First-principles data

Mg4CoNiO6 in C2/m / BEEF-vdW / magnetic moment 0.42 μ_B/atom
PbVO2 in R-3m, -1% uniaxial strain along [11-20] / PBEsol / magnetic moment 0.45 μ_B/atom
MoRbSO6 in P312 / PBEsol / magnetic moment 0.03 μ_B/atom
L10 PdMn in P4/mmm, +1% biaxial strain in the (001) plane / r²SCAN / magnetic moment 0.00 μ_B/atom
Mo2BaO4 in I41/amd, on the lattice of CaMo2O4 / LDA+U / magnetic moment 0.00 μ_B/atom
Ti6Co4CuAg in I4/mmm / optPBE-vdW / magnetic moment 0.33 μ_B/atom
AlAgCo2 in P3m1, +2% uniaxial strain along [1-100], other dimensions held / rMS-RPBEl / magnetic moment 0.88 μ_B/atom
RhZnF6 in R-3, +2.4% biaxial strain in the (0001) plane / AM05 / magnetic moment 0.13 μ_B/atom
L21 Fe2MnGa in Fm-3m / HSE06 (remark: not the ground state) / magnetic moment 2.57 μ_B/atom
RhCaF6 in R-3 / r²SCAN / magnetic moment 0.12 μ_B/atom
AlCo2Si in Fm-3m, -0.8% biaxial strain in the (110) plane / r2SCAN+SOC / magnetic moment 0.31 μ_B/atom
CuNiRh in P4mm / vdW-DF-cx / magnetic moment 0.36 μ_B/atom
Ni2MoZrGe4 in P4mm / PBEsol+SOC / magnetic moment 0.02 μ_B/atom
NiWO4 in P2/c, +1.5% biaxial strain in the (010) plane, other dimensions held / r²SCAN (remark: not the ground state) / magnetic moment 0.33 μ_B/atom
Fe5Si in Cmmm / PBEsol (remark: doubtful: it relaxed to a cell whose proportions differ from the given one's by over 8%) / magnetic moment 1.36 μ_B/atom
MoNbSe3Te in P3m1 / r2SCAN+rVV10+SOC (remark: doubtful: a missing or small moment may come from starting with too little spin, or none) / magnetic moment 0.01 μ_B/atom
InGaAlVAs4 in Pm, +2.4% uniaxial strain along [100], other dimensions held / PBEsol / magnetic moment 0.25 μ_B/atom
Ag3Co2 in R-3m / PBEsol / magnetic moment 0.69 μ_B/atom
Cu2Cr3 in I4/mmm, at 4 GPa / MS-PBEl (remark: doubtful) / magnetic moment 0.65 μ_B/atom
FeF4 in Cmmm, +1.5% uniaxial strain along [100], other dimensions held / LDA (remark: not the ground state) / magnetic moment 0.00 μ_B/atom
Ni7Fe in Fm-3m / HSE06 (remark: doubtful: the cell isn't fully relaxed) / magnetic moment 1.14 μ_B/atom
VS2 in R-3m, on the lattice of NbS2 / rMS-RPBEl / magnetic moment 0.33 μ_B/atom
SrMoF6 in P312, -0.8% biaxial strain in the (11-20) plane / r²SCAN / magnetic moment 0.25 μ_B/atom
CdEu4STe4 in R3m / HSE06 / magnetic moment 2.80 μ_B/atom
In2GdRbI6 in R3 / PBEsol+U+SOC / magnetic moment 0.70 μ_B/atom
MnCuScGe2 in I-4m2 / LDA / magnetic moment 0.49 μ_B/atom
Mn3Pb in Pm-3m / r²SCAN (remark: not the ground state) / magnetic moment 3.01 μ_B/atom
Nb2CrCN2 in Immm, -1.5% biaxial strain in the (010) plane / r²SCAN / magnetic moment 0.00 μ_B/atom
TiSrF5 in C2/c, at 3 GPa / r2SCAN+D3(BJ) / magnetic moment 0.14 μ_B/atom
manganese monoxide (MnO) in P63mc, on the lattice of CdO / HISS / magnetic moment 2.50 μ_B/atom
Ir2Mn in Cmmm, +1.2% uniaxial strain along [010] / BEEF-vdW / magnetic moment 0.84 μ_B/atom
In2Ni2Te in P-6m2 / r²SCAN / magnetic moment 0.12 μ_B/atom